Pa2N2Po (I4/mmm, tetragonal) by HSE06 hybrid DFT → sizes of the largest moments within atomic spheres (Pa) 0.69 μB
Zn2PbCs3F9 (P-3m1, trigonal) by r2SCAN meta-GGA → electron density of states mass 0.53 m_e, effective density of conduction states at 300 K 9.7e+18 per cm³, distance to the next conduction band 0.69 eV, hole mass 1.2 m_e, hole density of states mass 1.9 m_e, effective density of valence states at 300 K 6.6e+19 per cm³
Ca2K3H7 (I4/mmm, tetragonal) by r2SCAN meta-GGA → nearest neighbours (Ca–H) 2.21 Å, nearest neighbours (K–H) 2.68 Å
Hf4C3N (Pm-3m, cubic) by r2SCAN meta-GGA → bulk modulus 257 GPa